Computed values

Compound, Symmetry, Case, Theory, Remark, Result
clean W(110), -, "C atom (in CH3; bonded to 3 H, and to 3 W of the surface; one of 2 alike) of the adsorbed product of the step AlMe2* → AlMe* + Me* (earlier: AlMe3 monomer dissociates at its bond to Me), adsorbed at a surface density of 0.88 × 10¹⁴ per cm²", PBEsol ΔSCF on r2SCAN+rVV10 geometries, not checked against measurements; the product may have lower forms, "core-level C 1s binding-energy shift (relative to C bonded to 3 H and Al in gaseous AlMe3, after adding the adsorbate-free surface's work function) -0.07 eV"
β-Si3N4(0001) surface with 6.0 OH and 6.0 NH groups per nm², -, "Ta atom (in C16H40N4Ta, which has no bond to the surface; bonded to 4 N) of reacted Ta(NtBu)(NEt2)3 (turned into C16H40N4Ta (with H from the slab, with no bond to the surface)), adsorbed at a surface density of 0.67 × 10¹⁴ per cm²", PBEsol ΔSCF on r2SCAN+rVV10 geometries, "its lab check passed, but had no case like this; the surface is metastable, as it has a lower form; its calibration, in a metal, may not carry over; other products may be lower; less sure for a transition metal in a compound", "core-level Ta 4f7/2 binding energy (from the vacuum level of the adsorbate-free surface, calibrated to one measured line) 29.73 eV"
normal spinel magnesium aluminate, -, K dopant on an Al site, HSE06, -, zero phonon line (electron capture at charge -1) 5.33 eV; relaxation energy (electron capture at charge -1) 1.22 eV; mean phonon energy (electron capture at charge -1) 71 meV; lower bound on the Huang Rhys factor (electron capture at charge -1) 17.2; classical barrier to nonradiative capture (electron capture at charge -1) 3.47 eV; emission peak if radiative (electron capture at charge -1) 4.11 eV
amorphous 5:1:3 indium-gallium-zinc oxide, -, "O atom (bonded to 3 In and 1 Zn; 2.79 Å from the defect) at an O vacancy (charge +2; the missing O was bonded to 2 In and 2 Zn; nearest metals In at 2.1 Å, Zn at 2.4 Å, In at 2.5 Å, Zn at 2.7 Å and Zn at 2.9 Å)", LAK on r2SCAN geometries, "such values missed their lab check; a learned potential made the glass; includes a lasting rearrangement of the glass; the sign means little, as η is near 1", quadrupole coupling C_Q of ¹⁷O 2.22 MHz
InN(000-1) surface with hydrogen adatoms, -, "reaction NH2(g) + H* → NH3(g) (abstraction by a radical) at a surface N atom, θ(H) = 3/4, in-plane cell area 1.30 nm²", transition-state theory on r2SCAN+rVV10, this method missed its lab check on barriers; the barrier may be largely the molecule's release from another site, "log10 of the rate of crossing the barrier in s⁻¹ (from the gas at 1 Torr, per free site, 400 °C) 4.0; log10 of the rate of crossing the barrier in s⁻¹ (from the gas at 1 Torr, per free site, 550 °C) 4.0; log10 of the rate of crossing the barrier in s⁻¹ (from the gas at 1 Torr, per free site, 700 °C) 3.9; log10 of the rate constant of crossing the barrier in s⁻¹ (from the adsorbed state, 400 °C) 9.9; log10 of the rate constant of crossing the barrier in s⁻¹ (from the adsorbed state, 550 °C) 10.6; log10 of the rate constant of crossing the barrier in s⁻¹ (from the adsorbed state, 700 °C) 11.0"
adsorbed SiH4 reacting with adsorbed Cl to give adsorbed SiH3 plus adsorbed HCl on the Si-terminated (111) surface of CoSi2 precovered with 9.9 Cl per nm², -, in-plane cell area 1.12 nm², r2SCAN+rVV10//rev-vdW-DF2, "the same calculation in rev-vdW-DF2 missed its lab check on clean surfaces' barriers; the surface itself rearranges; the layer rearranges into a lower form than its reference; an adsorbed state may be short-lived; the layer has a lower arrangement that the search missed; the barrier may be too high, as the path starts above the reactants' lowest state; the layer rearranges into a higher form than its reference, and a lower one may exist; may include a further rebuilding of the surface", reverse activation barrier from the separately adsorbed products 2.36 eV
RuTi, Pm-3m, "vacancy-mediated migration of Pd, Ru-site substitutional–vacancy pair, vacancy also on the Ru site", PBEsol on r2SCAN geometries, not checked against measurements; an upper bound; activation energies built on it missed their lab check, migration barrier (in all three dimensions) 4.04 eV; top of the highest hop in which the guest moves (above the lowest guest-vacancy pair) 3.67 eV
2H-aluminum nitride, -, "Zn dopant on an Al site paired with an Y dopant on an Al site, ground-state configuration in each charge state", HSE06, not checked against measurements, "lowest principal value of the elastic dipole (positive if it expands the crystal) (charge -1, Fermi level at the valence band top) 11.8 eV; middle principal value of the elastic dipole (positive if it expands the crystal) (charge -1, Fermi level at the valence band top) 27.3 eV; highest principal value of the elastic dipole (positive if it expands the crystal) (charge -1, Fermi level at the valence band top) 28.2 eV"
"halite-structure MgO with 1 Al on the Mg sublattice and 1 N on the O sublattice, 16 formula units per cell", -, "lowest-energy arrangement found, stress-free relaxation, SG I4mm, pseudocubic axes chosen so a ≤ b ≤ c, single domain at 0 K with strain fixed", PBEsol, "not checked against measurements; r2SCAN+rVV10 misses the rise in permittivity seen in real (Be,Mg)O films", permittivity between fields of ±1 MV/cm (along c) 11.6; polarization induced by 1 MV/cm (along c) 0.94 μC/cm²; energy density stored at 1 MV/cm (along c) 0.47 J/cm³
sapphire (alumina), -, "missing O atom paired with a C dopant on an Al site, total spin moment of 2 μB in the -1 charge state and 1 μB in the -2 charge state", HISS, the same atoms are lower as another defect; it has rearranged away from the named sites; this method missed its lab check, transition level above valence band (-1/-2) 5.30 eV; transition level below conduction band (-1/-2) 4.14 eV
amorphous In-Zn oxide (In:Zn = 1:2), -, "O atom (bonded to 1 In and 3 Zn; to 2 In and 2 Zn without the defect; 2.45 Å from the defect) at an O vacancy holding two H (charge +2; as one H on metal and a hydroxyl; the missing O was bonded to 1 In and 3 Zn; nearest metals Zn at 1.9 Å, Zn at 2.0 Å, In at 2.2 Å, Zn at 2.2 Å and Zn at 2.8 Å)", LAK on r2SCAN geometries, such values missed their lab check; a learned potential made the glass, quadrupole coupling C_Q of ¹⁷O -2.19 MHz
palladium silicide, P-62m, "unsupported (10-10) film with a thickness of 1.68 nm, made, atomic layers: 21, termination: Pd on Si (both surfaces), as-cut outer layer spacing: 0.34 Å", RPBE on rescaled r2SCAN geometries, this method missed its lab check on elements' work functions, work function 4.48 eV
amorphous InGaZnO4 cooled from the melt at 3 K/ps, -, "O atom (bonded to 1 In and 3 Zn; 2.54 Å from the defect) at an O vacancy holding two H (charge 0; as two H on metals; the missing O was bonded to 2 In and 2 Zn; nearest metals In at 2.0 Å, Zn at 2.0 Å, Zn at 2.2 Å, In at 2.7 Å and Ga at 3.3 Å)", LAK on r2SCAN geometries, such values missed their lab check; a learned potential made the glass, quadrupole coupling C_Q of ¹⁷O -3.18 MHz
4H-silicon carbide, -, "vanadium dopant on a Si site paired with a F dopant on a C site, 4H polytype, charge +2, spin 1, on the hexagonal site of C and the quasi-cubic site of Si, about C1 symmetry, nucleus: C with 3 Si at 1.85 to 1.86 Å and 1 V at 2.00 Å, 2.0 Å from the atom with the most spin", r2SCAN on HSE06 geometries, in a test radical the isotropic part was over 25% off the all-electron value, isotropic ¹³C hyperfine coupling a -12.3 MHz; axial ¹³C hyperfine coupling b (A∥ = a + 2b) 0.41 MHz
clean Pt(111), -, "O atom (in C5MoO5; bonded to C and Mo) of reacted Mo(CO)6 (split into C5MoO5 (on Pt) and CO (on Pt)), adsorbed at a surface density of 0.94 × 10¹⁴ per cm²", RPBE ΔSCF on r2SCAN+rVV10 geometries, "its lab check passed, but had no case like this; other products may be lower", "core-level O 1s binding energy (from the Fermi level, calibrated to one measured line) 530.83 eV"
diamond-cubic germanium, Fd-3m, "substitutional P paired with substitutional As, total spin moment of 0 μB in the +2 charge state and 1 μB in the +1 charge state", DD-r2SCAN, the pair isn't bound at some charges; such values missed their lab check, "relaxation energy (charge +2, from the geometry of charge +1) 0.30 eV; Huang Rhys factor (charge +2, from the geometry of charge +1) 16; effective phonon energy (charge +2, along the +2/+1 configuration coordinate) 19 meV; effective phonon energy (charge +1, along the +2/+1 configuration coordinate) 15 meV"
molybdenum phosphide, P-6m2, "one F atom captured by the P monovacancy, F coordinated by 6 Mo and 1 P", r2SCAN, not checked against measurements, "binding energy of interstitial F to the vacancy (positive if they attract, without zero-point energy) 2.80 eV; binding energy of interstitial F to the vacancy (positive if they attract, with zero-point energy) 2.83 eV"
cristobalite-like GeSe2, I-42d, Au on Ge's site, HSE06, "spin-orbit coupling matters here, and is left out; less sure for a partly filled d or f shell; the host's gap may be too narrow", transition level above valence band (+2/+1) 0.33 eV; transition level below conduction band (+2/+1) 2.11 eV; transition level above valence band (+1/-1) 0.59 eV; transition level below conduction band (+1/-1) 1.85 eV; transition level above valence band (-1/-2) 1.74 eV; transition level below conduction band (-1/-2) 0.70 eV
"surface reaction CH2CCH_ads → CH2_ads + CHC_ads on NiAl(100), Al termination", -, -, RPBE//rev-vdW-DF2, not checked against measurements, reaction energy (each species adsorbed separately) 0.33 eV
"free-standing GeO2(001) (α-PbO2-type parent phase, Pbcn, No. 60, thickness of 6 cation layers)", -, "Miller indices referred to a 4.3 × 5.3 × 4.8 Å cell, 2×1 surface cell, 2 HF adsorbed per 46 Å² cell on each surface", r2SCAN on r2SCAN+rVV10 geometries, not checked against measurements, "surface energy (mean of both faces, relative to the crystal and free HF at 0 K) 0.29 J/m2; energy relative to the bulk rutile (P42/mnm) phase and free HF at 0 K 179.2 meV per cation; energy of the crystal that it was cut from relative to the bulk rutile (P42/mnm) phase 108.8 meV per cation; energy change from the bare film (per HF taken up, negative if favorable) -1.612 eV"
Si3Ge (P-4m2) with Cd on 6.25% of the Ge sites (7.5×10²⁰ cm⁻³), -, "ordered alloy, periodic array of neutral dopants, at the undoped r2SCAN lattice, no spin-orbit coupling", TASK on r2SCAN geometries, not checked against measurements; its carriers are neither clearly free nor bound; the valence band edge is ill-defined, shift on doping of the lowest level into which the valence band edge splits -0.666 eV; spectral weight of the lowest level into which the valence band edge splits 24 %; shift on doping of the second-lowest level into which the valence band edge splits 0.366 eV; spectral weight of the second-lowest level into which the valence band edge splits 73 %
"hydroxylated monoclinic HfO2(-111), with 2.3 terminal OH and 2.3 bridging OH per nm², after 4.6 exchanges per nm² of OH for Cl", -, "one impact of a neutral 25 eV Ar atom, incident along the normal, on a line that passes 0.71 Å from Cl 1.5 Å above the top and 0.86 Å from Hf 0.8 Å below the top, slab at 0 K, depths below the host's highest atom, negative above it", r2SCAN molecular dynamics, "one trajectory, not a mean", gain in potential energy (at 1.2 fs) -0.01 eV; gain in potential energy (at 7.1 fs) 0.09 eV; gain in potential energy (at 13 fs) 1.06 eV; gain in potential energy (at 19 fs) 5.68 eV; gain in potential energy (at 24.2 fs) 10.21 eV; gain in potential energy (at 27.2 fs) 9.42 eV
gas-phase dissociative ionization e⁻ + SbCl2(NEt2) → SbCl2⁺ + NEt2 + 2 e⁻, -, -, PBE0-D3(BJ)//ωB97X-D3(BJ), not checked against measurements, thermochemical threshold energy at 0 K 10.61 eV
gallium substituting for tin in a free-standing black-phosphorus-like puckered SnSe monolayer, -, -, HSE06, such values missed their lab check, transition level above valence band (+1/-1) 0.79 eV; transition level below conduction band (+1/-1) 0.81 eV; transition level relative to the vacuum level (+1/-1) -3.98 eV
hydrogen-passivated silicon (111) surface, -, "reaction Cl(g) + H* → HCl(g) (abstraction by a radical) at a surface Si atom, in-plane supercell area of 1.15 nm²", r2SCAN+rVV10, "a state is metallic, and so sensitive to the k-mesh; other bonds change too", zero-point correction to the transition-state energy (relative to the separated reactants) -0.06 eV
alpha-cristobalite SiO2 (101) surface carrying 4.9 × 10¹⁴ single silanols/cm², -, "band of the S-H stretch of SH bonded to Hf (one mode per cell) at the reacting site after the step O-Hf(OMe)3* + H2S → O-Hf(OMe)2(SH)* + MeOH (earlier: Hf(OMe)4 monomer binds at O-H and loses OMe as MeOH), in-plane cell area of 1.6 nm²", rev-vdW-DF2, such values missed their lab check in r2SCAN+rVV10; the product may have lower forms, harmonic wavenumber 2589 cm-1
GaAl3P4, P-43m, "Ir dopant on a Ga site, chemically ordered alloy", DD-RSH-CAM, -, zero phonon line (electron capture at charge +1) 1.44 eV; relaxation energy (electron capture at charge +1) 0.23 eV; mean phonon energy (electron capture at charge +1) 41 meV; lower bound on the Huang Rhys factor (electron capture at charge +1) 5.6; classical barrier to nonradiative capture (electron capture at charge +1) 1.61 eV; emission peak if radiative (electron capture at charge +1) 1.22 eV
O vacancy in amorphous Ga–Zn–O with a cation ratio Ga:Zn of 1:5, -, "150-atom cell, configuration 6", DD-PBE0 + transition-state theory with r2SCAN prefactors, a learned potential made the glass; not checked against measurements; corrected for the glass's own relaxation, "log10 of the defect's diffusivity in cm²/s (charge +2, at 100 °C) -21.9; log10 of the defect's diffusivity in cm²/s (charge +2, at 200 °C) -17.1; log10 of the defect's diffusivity in cm²/s (charge +2, at 300 °C) -13.9; log10 of the defect's diffusivity in cm²/s (charge +2, at 400 °C) -11.8"
atomic I adsorbed on Ru(0001) precovered with 1.3 dmbd per nm², -, "1.59 nm² cell, dmbd: 2,3-dimethylbutadiene", rev-vdW-DF2, -, net Bader charge on the adsorbate -0.20 e; work function change on adsorption -0.10 eV; highest harmonic wavenumber of the adsorbate 126 cm-1
monoclinic (P21/c) ZrO2 with Pr on 18.8% of the cation sites and compensating vacancies on 4.69% of the O sites, -, "stress-free, one quasi-random Zr26Pr6O61 cell", r2SCAN+rVV10, -, mean Born effective charge of Pr 4.17 e; mean Born effective charge of Zr 5.18 e; mean Born effective charge of O -2.62 e
diamond cubic silicon, -, "substitutional In paired with substitutional C, charge 0, spin 1/2, about Cs symmetry, nucleus: Si with 4 Si at 2.36 Å, 3.78 Å from the atom with the most spin, mean of 2 alike, the lower in isotropic coupling's size of 2 such", r2SCAN on HSE06 geometries, the cell is far too small for this state; the isotropic part lacks core polarization, isotropic ²⁹Si hyperfine coupling a -3.54 MHz; axial ²⁹Si hyperfine coupling b (A∥ = a + 2b) -1.99 MHz
gas-phase dissociative electron attachment e⁻ + Sc(iPr)Cl2 → Sc(iPr)Cl⁻ (rearranged) + Cl, -, -, PBE0-D3(BJ)//ωB97X-D3(BJ), not checked against measurements, thermochemical threshold energy at 0 K 4.44 eV